First-principles data

We ran r2SCAN on the (0001) surface of Ti5Si3 (P6_3/mcm) and found that its surface energy σ is 2.15 J/m^2.
When the (111) surface of antifluorite Ir2P is calculated with PBEsol, the WF is 5.07 eV.
When orthorhombic GeSe (spin polarisation off) is calculated with r2SCAN+rVV10, the formation enthalpy is -0.21 eV atom⁻¹. In the lab, GeSe (Pnma) shows a formation enthalpy of -50.3 kJ/mol (298.15 K, fluorine combustion calorimetry).
When the (221) surface of WMo2Tc (Fm-3m) is calculated with r2SCAN, the WF is 4.19 eV.
We ran r2SCAN on the (100) surface of Cu2HgTiS4 (P-42m) and found that its VBM depth below vacuum is 5.11 eV.
We ran r2SCAN on Mn5Fe3Si16 (Cm) and found that its density is 4.87 g/cm^3, its energy relative to competing phases is 23 meV/atom and its cohesive energy of the solid is 4.60 eV atom⁻¹.
When Sc4AlB6 (Cmmm) is calculated with r2SCAN, the modulus of rigidity is 153 GPa and the E is 346 GPa.
When Sc2Mg6N (P-3m1) is calculated with r2SCAN, the formation enthalpy is -0.49 eV atom⁻¹.
When Pd2P2O7 (C2/c) is calculated with r2SCAN, the volume is 12.7 Å3/atom.
We ran AMSET without the carriers' screening of phonons (r2SCAN's bands fitted to HSE06's, with spin-orbit coupling) on AgInS2 (Pna21) (temperature: 600, bands: hse06, carriers: holes, doping: 19) and found that its AMSET hole drift mobility at T = 600 K is 6 cm2/V·s, its hole mobility μh at 600 K along the second-highest-mobility axis (AMSET) is 5 cm2/V·s, its POP share of the total hole scattering rate at 600 K (pure crystal) is 88 %, its Fröhlich scattering rate for holes in the pristine material at 600 K is 192.4 per ps, its μh (p = 10¹⁹ cm⁻³, 600 K, AMSET) is 5 cm2/V·s and its hole conductivity σp from AMSET (10¹⁹ holes/cm³, 600 K) is 8 S/cm.
We ran Meep, on r2SCAN with the gap of HSE06 on ordered Ag3Sn1.5Ge2Si1.5P6 (R3) and found that its ER of the wire-grid polarizer (WGP) at 365 nm is 66.0 dB and its TM transmittance of the wire-grid polarizer at 365 nm is 58 %.
We ran HSE06 on Na2MgSiS4 (Pc) and found that its computed minimum direct energy gap is 4.50 eV.
We ran r2SCAN on the (01-12) surface of ordered Ta1.25Nb0.75O3 (R-3) and found that its surface energy σ is 1.06 J/m^2.
We ran HSE06 on Mg3BiN (P6_3/mmc) and found that its computed electronic band gap is 1.23 eV.
When the (110) surface of Mg2Ga4Sn (I4/mmm) is calculated with r2SCAN, the surface energy σ is 0.71 J/m^2.
We ran Eliashberg theory (on r2SCAN's linear response, with PBEsol's spin-orbit correction) on Sc4RhPt3 (Im-3m) (spin-orbit: if heavy) and found that its ξ0 (clean limit, r2SCAN + any SOC correction) is 2445 nm and its product λ⟨ω²⟩ of EPC constant and mean square phonon frequency in r2SCAN, with any SOC correction is 71 meV².
We ran HSE06 on Na4Li12In4GeTe12 (I23) and found that its computed electronic band gap is 1.89 eV.
When BaCu2O4 (Fmmm) (ion: Ba, by: vacancy, directions: 1) is calculated with a search for hops corrected in HSE06 (with a learned potential, which alone relaxed some or all structures), the V_Ba hopping barrier E_mig for the easiest percolating pathway at the HSE06 level is 1.13 eV.
We ran r2SCAN+U, without spin-orbit coupling, over all directions on Bi2NiMnO6 (C2/c) and found that its me* is 0.65 mₑ.
When Sc2ReRu (Fm-3m) is calculated with r2SCAN, the modulus of rigidity is 35 GPa and the E is 96 GPa.
When Cu4Mn13Al11Te32 (P-4) is calculated with r2SCAN+rVV10, at 300 K with vibrations, the vibrationally corrected r²SCAN volume at room temperature is 30.22 Å3/atom.
We ran r2SCAN+rVV10 on CuZn (P-6m2) and found that its spin polarization P of the electric current (P < 0 for minority spin) is 0.00 %, its root-mean-square band velocity at EF is 11.62 10⁵ m/s, its minimum directional plasma frequency is 8.74 eV, its resistivity scaling figure of merit ρ0 × λ is 7.4 10⁻¹⁶ Ω m², its resistivity times electron mean free path along the axis where the product is smallest is 7.3 10⁻¹⁶ Ω m² and its ρλ along the worst axis is 7.6 10⁻¹⁶ Ω m².
We ran r2SCAN on the (101) surface of Mo2Si (I4/mcm) and found that its WF is 4.28 eV.
When Co4Mn19S14 (Amm2) is calculated with r2SCAN, the magnetization M is 0.60 Bohr magnetons per atom.